When the removal of one surface atom as CF4(g) on 4H-SiC(000-1):H (1 ML H on the top C layer) after substitution of 12.2 H nm⁻² by F (surface area of 0.98 nm² per cell) is calculated with RPBE//r²SCAN+rVV10 (remark: not checked against measurements; a rebuilt layer, which a real surface needn't reach; an upper bound; on the hexagonally stacked one of this polytype's two terraces), the ΔE_rem (minimum over sites found, any ligands supplied by the surface) is 11.64 eV.

We ran RPBE//r²SCAN+rVV10 on the removal of one surface atom as RhF3(g) on Rh(111) surface carrying 12.1 adsorbed fluorine atoms per nm², with no termination before adsorption (surface area of 0.75 nm² per cell) (remark: not checked against measurements; a rebuilt layer, which a real surface needn't reach; an upper bound; r2SCAN+rVV10's magnetism here may be an artefact) and found that its ΔE_rem (minimum over sites found, any ligands supplied by the surface) is 1.14 eV.

We ran rev-vdW-DF2//r²SCAN+rVV10 on the removal of one surface atom as GaF3(g) on initially bare GaN(10-10), after replacing 3.0 N per nm² by 3 F each (surface area of 0.99 nm² per cell) (remark: not checked against measurements; an upper bound) and found that its ΔE_rem (minimum over sites found, any ligands supplied by the surface) is 3.39 eV.

We ran RPBE//r²SCAN+rVV10 on the removal of one surface atom as GeI2(g) on I adsorbed on clean Ge(100)-p(2×2) with tilted dimers, 7.8 atoms/nm² (surface area of 1.28 nm² per cell) (remark: not checked against measurements; a rebuilt layer, which a real surface needn't reach; an upper bound) and found that its ΔE_rem (minimum over sites found, any ligands supplied by the surface) is -0.43 eV.